The (100) facet of NaNpCO$_5$ (#31) (4.9 Å film) was studied in HSEsol (remark: doubtful: it includes the strain energy of another functional's geometry), where its surface energy equals 0.73 J/m2.
The (010) facet of potassium titanium oxide (K$_2$Ti$_2$O$_5$) (#12) (7.5 Å film) was studied in r2SCAN, where its surface energy equals 0.62 J/m2.